Calculated properties

When a tellurium dopant on a bromine site in SrHBr in P4/nmm (1 of 16 replaced) is calculated with DFT (r2SCAN), the lattice constant a is 4.242 Å, the lattice constant c is 7.359 Å, the mean distance from the doped site to its 9 nearest neighbours is 3.281 Å and the change in volume per atom is 1.242 %.
We ran DFT (r2SCAN) on a neutral gold vacancy (site 1 of 2) in ε-Au3In (Au-rich case, periodic cell with 32 atoms) (remark: doubtful: it includes the strain energy of another functional's geometry) and found that its formation energy is 0.07 eV.
When the (11-20) surface of PdNi in P-6m2 (8.0 Å film) is calculated with DFT-PBEsol, the net magnetic moment is 0.55 μB per atom.
We ran HSE06@PBE on a two-dimensional (2D) nanosheet of In6TeS2Se3 (remark: doubtful) and found that its electron affinity is 4.18 eV.
When a niobium dopant on a tin site in perovskite BaSnO3 (1 of 8 replaced) is calculated with DFT-PBE (remark: doubtful: it includes the strain energy of another functional's geometry), the substitution energy is -4.93 eV.
In experiments on SiO2 (amorphous), the ionisation energy is 9.4 eV. When the (110) surface of orthorhombic tridymite (SiO2) in C2221 (4.4 Å film) is calculated with DFT (LDA), the ionization potential is 8.66 eV.
We ran DFT-PBE on a (111) slab of CeSn3 intermetallic (~8 Å thick, outermost Ce replaced by La) and found that its spin polarisation near the Fermi level is 45.68 % and its largest spin moment on one atom is 0.820 μB.
We ran EAM (force field) on Fe6Co5Ni in Cmmm and found that its bulk modulus is 178 GPa.
When a molybdenum dopant on a titanium site (site 2 of 2) in Ti2HfCN2 in Imm2 (1 of 10 replaced) is calculated with DFT-PBEsol, the substitution energy is 2.46 eV.
We ran MACE-MPA-0+D3(BJ) (machine-learned potential) on GaAl5P2As4 in Cm and found that its bulk modulus is 91 GPa.
We ran DFT-PBEsol on a C40 NbSi2(0001) slab in P6422 (8.8 Å slab) and found that its surface energy is 2.50 J/m².
Measurements on AlN (P63mc) find a shear modulus of 131 GPa, a Young's modulus of 340 GPa and a Poisson's ratio of 0.245 (ceramic, hot pressed, nearly 100% dense). We ran DFT-PBE on AlN (aluminum nitride) in Fm-3m and found that its shear modulus (Hill average) is 213.4 GPa, its Young's modulus (Hill average) is 498.7 GPa, its elastic constant C11 is 419.5 GPa, its elastic constant C12 is 166.4 GPa, its elastic constant C44 is 302.8 GPa and its Poisson's ratio (Hill average) is 0.169.
We ran DFT-PBE on the (001) surface of NiBi2 in C2/m (5.5 Å film) and found that its calculated band gap is 0.00 eV.
We ran hybrid DFT (HSE06) on a two-dimensional (2D) nanosheet of SnSb2S2Te2 in R3m (2-layer-thick film) (remark: doubtful: the step to a band edge, which was taken from another method's bands, may not hold here) and found that its calculated band gap is 0.25 eV.
When a HfPt2Se5Te(010) slab in Cm (3.8 Å slab) is calculated with PET-OMat-S (machine-learned potential), the surface energy is 0.40 J/m².
We ran DFT-PBEsol on TiGeSi2N4O2 in P1 (remark: doubtful) and found that its mean distance from Ge to its 4 nearest neighbours is 1.818 Å.
When Mn2CoNi in P4/mmm is calculated with DFT-PBEsol, the lowest optical phonon at the zone centre (negative if imaginary) is 195.6 cm⁻¹.
We ran HSE06@PBE on a sheet of Cd2AsPSe6 in R3 (4 layers) and found that its calculated smallest direct gap is 1.761 eV.
When In substituting for Si in HfSiN2O in P21 (1 in 6) is calculated with PET-OMat-S (machine-learned potential), the substitution energy is 4.75 eV.
When Pb2SSe in P4/nmm is calculated with PET-OMat-S (machine-learned potential), the volume is 28.6 Å³ per atom.
We ran DFT-PBEsol on a copper dopant on a gold site (next to 6 In and 3 La) in LaAuIn intermetallic in P-62m (1 of 9 replaced) and found that its substitution energy is 0.96 eV.
We ran RPBE on the (10-10) surface of CdMn3Te4 in P-3m1 (11.0 Å film) (remark: not the ground state) and found that its density of states within about 0.2 eV of the Fermi level is 0.565 states/eV per atom, its spin polarisation near the Fermi level is 17.48 % and its largest spin moment on one atom is 4.290 μB.
We ran DFT-PBEsol on the (11-20) surface of MgCdZn2O4 in P3m1 (5.0 Å film) and found that its surface energy is 1.01 J/m².
When a neutral indium antisite on the aluminum site (site 1 of 2) in InAlBN3 in Cm (periodic cell with 36 atoms) is calculated with HSE06@PBE, the calculated widest gap near the Fermi level is 2.009 eV and the calculated gap between filled and empty levels is 2.009 eV.